Computed values

CsTbO2 (P63/mmc) by r2SCAN+rVV10 (remark: 4f moments left out) => magnetic moment 0.00 μB per atom
LaSeF (P63/mmc) by DFT (r2SCAN) => formation energy -3.35 eV per atom